[r2SCAN+rVV10] Zn and Zr co-doped wurtzite AlN (16.7% and 16.7% of cation sites, respectively), (0001) film at +1% biaxial strain, one quasi-random Al32Zn8Zr8N48 cell, lowest unconstrained path found for polarization reversal in 48 formula units: cell volume per cation at the saddle point = 22.95 Å³, c/a ratio at the saddle point = 1.540, computed energy band gap (at the transition state) = 1.96 eV
[r2SCAN+rVV10] antipolar orthorhombic (Pbca) Hf0.5Zr0.5O2 with La on 3.12% of the cation sites and F on 1.56% of the anion sites, stress-free, one quasi-random Zr16Hf15LaO63F cell: cell volume normalized per cation site = 33.68 Å³
[r2SCAN+rVV10] In-doped wurtzite Zn₀.₆₇Mg₀.₃₃O with In on 12.5% of cation sites and charge-compensating vacancies on 6.25% of cation sites, stress-free, one quasi-random Zn23Mg16In6O48 cell, lowest unconstrained path found for polarization reversal in 48 formula units: cell volume per cation at the saddle point = 23.51 Å³, c/a ratio at the saddle point = 1.376, computed energy band gap (at the transition state) = 1.64 eV
[r2SCAN+rVV10] polar o-Hf₀.₅Zr₀.₅O₂ with 12.5% of the cations replaced by Ti, (001) film at 0% biaxial strain, one quasi-random Hf14Zr14Ti4O64 cell, uniform polarization reversal with the polar and spacer layers swapping roles: cell volume per cation at the saddle point = 33.05 Å³, computed energy band gap (at the transition state) = 3.49 eV
[r2SCAN+rVV10] polar o-HfO₂ with 6.25% of the cations replaced by Ti, (001) film at 0% biaxial strain, one quasi-random Hf30Ti2O64 cell, uniform polarization reversal through the tetragonal structure: cell volume per cation at the saddle point = 32.94 Å³, computed energy band gap (at the transition state) = 3.68 eV
[r2SCAN+rVV10] sphalerite-type ZnO with Zr occupying 2.08% of the cation sublattice and compensating vacancies occupying 2.08% of it, stress-free, one quasi-random Zn46ZrO48 cell: cell volume normalized per cation site = 23.54 Å³
[r2SCAN+rVV10] layered hexagonal (held flat) AlN with Mg on 25% of the cation sites and Hf on 25% of the cation sites, with the dopants filling adjacent basal planes in turn, stress-free, Al24Mg12Hf12N48 cell: cell volume normalized per cation site = 22.94 Å³, c/a lattice parameter ratio = 1.202
[r2SCAN+rVV10] polar orthorhombic (Pca21) ZrO2 with Be on 3.12% of the cation sites and compensating vacancies on 1.56% of the O sites, (111) film at -2% biaxial strain, one quasi-random Zr31BeO63 cell, lowest unconstrained path found for polarization reversal in 32 formula units: cell volume per cation at the saddle point = 33.36 Å³, computed energy band gap (at the transition state) = 4.33 eV
[r2SCAN+rVV10] polar orthorhombic (Pca21) HfO2 with Sr on 6.25% of the cation sites and compensating vacancies on 3.12% of the O sites, (001) film at 0% biaxial strain, one quasi-random Hf30Sr2O62 cell, uniform polarization reversal with the polar and spacer layers swapping roles: cell volume per cation at the saddle point = 33.77 Å³, computed energy band gap (at the transition state) = 4.48 eV
[r2SCAN+rVV10] Pca2₁ Hf₀.₅Zr₀.₅O₂ with 6.25% Sc on cation sites and 3.12% Cl on anion sites, stress-free, one quasi-random Hf15Zr15Sc2O62Cl2 cell, uniform polarization reversal with oxygen crossing the cation planes, through Pbcm: cell volume per cation at the saddle point = 33.36 Å³, computed energy band gap (at the transition state) = 4.40 eV
[r2SCAN+rVV10] planar-constrained hexagonal h-GaN with 8.33% of the cations replaced by Ca and 8.33% by Zr, clamped to the wurtzite phase's (0001) plane at +2% biaxial strain, one quasi-random Ga40Ca4Zr4N48 cell: cell volume normalized per cation site = 23.22 Å³, c/a lattice parameter ratio = 1.450, average in-plane stress (positive = tensile, negative = compressive) = -8.1 GPa
[r2SCAN+rVV10] wurtzite ZnO doped with 25% Ca on the cation sites, (0001) film at +1% biaxial strain, one quasi-random Zn36Ca12O48 cell, lowest unconstrained path found for polarization reversal in 48 formula units: cell volume per cation at the saddle point = 26.06 Å³, c/a ratio at the saddle point = 1.525, computed energy band gap (at the transition state) = 1.88 eV